Simulation summary

compound  symmetry  method  remark  E_mix (ref. Ba3Nb2O8 and Ba3Ta2O8, both R-3m) [meV atom⁻¹]
Ba3TaNbO8  R3m  DFT-HSE06  doubtful: it includes the strain energy of another functional's geometry  0.041